At the HSE06-D3(BJ)//r2SCAN+rVV10 level, the etch step (*Ge)2(*GeI)GeI + HI(g) → (*Ge)2GeI2 + *GeHI (HI breaking the Ge-Ge dimer bond) on Ge(100)-2×1 with the dangling bond of every dimer atom saturated by one I (lateral cell size: 1.28 nm²) (remark: r2SCAN+rVV10 missed its lab check on barriers) shows an activation barrier (from the adsorbed state) of 2.32 eV, a transition-state energy (relative to the separated reactants) of 2.03 eV, a reverse barrier of 1.21 eV and an overall barrier (largest rise from any state to a later one) of 2.32 eV.

At the rev-vdW-DF2//r2SCAN+rVV10 level, the reaction O-SnMe(NMe2)2* + H2O → O-SnMe(NMe2)(OH)* + HNMe2 (co-reactant's ligand exchange; following O-H* + SnMe(NMe2)3 → O-SnMe(NMe2)2* + HNMe2; the grafted Sn is bonded to one O and one OH of the surface) on hydroxylated ZnO (wurtzite) (0001), 5.6 bridging OH/nm^2 (1.08 nm² simulation cell) (remark: r2SCAN+rVV10 missed its lab check on barriers; a barrierless path may exist; a higher saddle may lie on the way; the polar slab has an unscreened field; the reference surface relaxed to a lower form; the surface rearranged as it relaxed) shows an activation barrier (from an intermediate) of 1.32 eV, a transition-state energy (relative to the separated reactants) of -0.46 eV and a reverse barrier (from an intermediate) of 0.84 eV.

At the r2SCAN+rVV10 level, the reaction O-H* + O-SiH2(NEt2)* → (O)2SiH2* + HNEt2 (later ligand exchange; following O-H* + SiH2(NEt2)2 → O-SiH2(NEt2)* + HNEt2; the grafted Si is bonded to one O of the surface) on Si(100)-(2×1), with one OH and one H on each dimer, and every OH on the same side of the row (1.18 nm² cell) (remark: this method missed its lab check on barriers; may be largely strain) shows an activation barrier of 0.81 eV and a reverse barrier (from the adsorbed products) of 0.92 eV.

According to rev-vdW-DF2//r2SCAN+rVV10, the ligand transfer F* + AlF(CH3)2 → CH3* + AlF2(CH3), which hands CH3 to a top Li atom (originally bonded to 5 F) on LiF(100) (1.18 nm² cell) (remark: r2SCAN+rVV10 missed its lab check on barriers; no saddle was found) has an activation barrier (from the adsorbed state) of 2.92 eV.

At the r2SCAN+rVV10 level, the ligand transfer Cl* + Al(CH3)3 → CH3* + AlCl(CH3)2, which hands CH3 to a top Ga atom (originally bonded to 3 N and 2 Cl) on GaN(0001), with three Cl for every four top Ga atoms (1.05 nm² cell) (remark: this method missed its lab check on barriers; the polar slab has an unscreened field; the saddle may be that of another motion) shows an activation barrier (from the start of the path) of 0.74 eV, a transition-state energy (relative to the separated reactants) of 0.28 eV, a reverse barrier (from the adsorbed products) of 1.32 eV and an overall barrier (largest rise from any state to a later one, desorption included) of 0.74 eV.

According to r2SCAN+rVV10, the etch step (*N)2(*NH)SiF + HF(g) → (*N)2SiF2···*NH2 (HF adding across the Si-N back bond (to *NH); biaxially strained by -2%) on β-Si₃N₄(0001) with a mixed termination of 6.0 NH₂ nm⁻² and 6.0 NH nm⁻² (lateral cell size: 1.44 nm²) (remark: this method missed its lab check on barriers; a lower path may exist) has an activation barrier (from the adsorbed state) of 1.49 eV.

At the ωB97M-V//r2SCAN+rVV10 with a CCSD(T) cluster correction level, the ligand transfer F* + HBr → Br* + HF, which hands Br to a top Si atom (originally bonded to 3 O and 1 F) on amorphous SiO₂ with 4.1 F/nm² (in-plane supercell area: 1.45 nm2) (remark: r2SCAN+rVV10 missed its lab check on barriers; one patch of a glass that a learned potential made; the surface is metastable, as it has a lower form) shows an activation barrier (from the adsorbed state) of 2.22 eV, a transition-state energy (relative to the separated reactants) of 1.88 eV, a reverse barrier (from the adsorbed products) of 1.36 eV and an overall barrier (largest rise from any state to a later one, desorption included) of 2.22 eV.

At the rev-vdW-DF2//r2SCAN+rVV10 level, the ligand transfer Cl* + HI → I* + HCl, which hands I to a top Hf atom (originally bonded to 4 O and 3 Cl) on chlorinated m-HfO₂(-111), Cl areal density 9.2 × 10¹⁴ cm⁻² (in-plane supercell area: 1.31 nm2) (remark: r2SCAN+rVV10 missed its lab check on barriers; a lower path may exist; includes the strain of a crowded layer; the saddle may be that of another motion) shows an activation barrier (from the adsorbed state) of 1.48 eV and a transition-state energy (relative to the separated reactants) of 1.24 eV.

At the RPBE//r2SCAN+rVV10 level, the ligand transfer F* + B(CH3)3 → CH3* + BF(CH3)2, which hands CH3 to the added Zr atom (originally bonded to 6 F) on β-ZrF₄(100) bearing one additional ZrF₄ unit (in-plane supercell area: 1.54 nm2) (remark: r2SCAN+rVV10 missed its lab check on barriers; a lower path may exist) shows an activation barrier (from the adsorbed state) of 0.76 eV, a transition-state energy (relative to the separated reactants) of 1.07 eV, a reverse barrier (from the adsorbed products) of 0.14 eV and an overall barrier (largest rise from any state to a later one, desorption included) of 1.07 eV.

According to rev-vdW-DF2//r2SCAN+rVV10, the reaction H* + H* → H2(g) (recombinative desorption) at the two atoms of one dimer (Si-H and Si-H) on 2 × 1 H-covered (001) surface of cubic 3C-SiC (1.52 nm² simulation cell) (remark: r2SCAN+rVV10 missed its lab check on barriers; a higher saddle may lie on the way; other bonds change too) has an activation barrier of 3.31 eV and a reverse barrier (from the adsorbed products) of 0.51 eV.

At the HSE06-D3(BJ)//r2SCAN+rVV10 level, the reaction O-H* + Ga(NMe2)3 → O-Ga(NMe2)2* + HNMe2 (first ligand exchange) on hydroxylated α-Al₂O₃ (0001) with a bridging OH density of 15.3 nm⁻² (computational cell spanning 1.37 nm^2) (remark: r2SCAN+rVV10 missed its lab check on barriers; a lower path may exist) shows an activation barrier (from the adsorbed state) of 0.66 eV and a transition-state energy (relative to the separated reactants) of -1.12 eV.

According to rev-vdW-DF2//r2SCAN+rVV10, the reaction H2S(g) → SH* + H* (dissociative adsorption; SH goes to the In atom and H to the As atom) at a threefold atom at the trench's edge and the dimer atom that it bears (bare In and bare As) on clean InAs(001)-β2(2×4) (2.96 nm² cell) (remark: r2SCAN+rVV10 missed its lab check on barriers) has an activation barrier (from the adsorbed state) of 0.68 eV, a transition-state energy (relative to the separated reactants) of 0.13 eV and a reverse barrier of 0.82 eV.

At the rev-vdW-DF2//r2SCAN+rVV10 level, the reaction PH3(g) → PH2* + H* (dissociative adsorption; PH2 goes to the Si atom and H to the Ge atom) at the two atoms of one dimer (bare Si and bare Ge) on clean (2×1)-reconstructed Si₀.₅Ge₀.₅(001) under −2.0% epitaxial strain, matched to Si (2.36 nm² simulation cell) (remark: r2SCAN+rVV10 missed its lab check on barriers; one random arrangement of the alloy) shows an activation barrier (from the adsorbed state) of 0.87 eV, a transition-state energy (relative to the separated reactants) of -0.19 eV and a reverse barrier of 1.31 eV.

At the RPBE//r2SCAN+rVV10 level, the reaction Sb(CH3)3(g) → Sb(CH3)2* + CH3* (dissociative adsorption; Sb(CH3)2 goes to the P atom and CH3 to the Ga atom) at the two atoms of one dimer (bare Ga and bare P) on clean GaP(001)-2×4 with heterodimers (computational cell spanning 2.36 nm^2) (remark: r2SCAN+rVV10 missed its lab check on barriers) shows an activation barrier (from the adsorbed state) of 1.88 eV, a transition-state energy (relative to the separated reactants) of 1.49 eV and a reverse barrier of 1.80 eV.

At the HSE06-D3(BJ)//r2SCAN+rVV10 level, the reaction O-H* + Sn(OMe)4 → O-Sn(OMe)3* + MeOH (first ligand exchange) on amorphous InGaZnO4 with 6.9 OH per nm² (1.16 nm² cell) (remark: r2SCAN+rVV10 missed its lab check on barriers; one patch of a glass that a learned potential made) shows an activation barrier (from the adsorbed state) of 0.56 eV, a transition-state energy (relative to the separated reactants) of -2.32 eV, a reverse barrier (from the adsorbed products) of 0.31 eV and an overall barrier (largest rise from any state to a later one, desorption included) of 1.07 eV.

According to r2SCAN on r2SCAN+rVV10 geometries, the reaction Ga-O + NH3 → Ga-NH2 + H-O of one molecule with one Ga-O bond in amorphous phase of Ga₂O₃ (one bond chosen as representative, 2.01 Å long, coordination 6 O at the attacked Ga and 3 Ga at the leaving O, angles to the bond at that O 112° and 136°) (remark: barely checked against measurements; a learned potential made the glass; other bonds change too; probably about 0.2 eV too low, to judge by coupled cluster on molecules; the search is unsure in glasses with a metal; a higher saddle may lie on the way) has an activation barrier (from the molecule's lowest state beside the bond) of 0.97 eV.